Computed values

Hf2Sn (P63/mmc) by MS0 => formation energy -0.38 eV per atom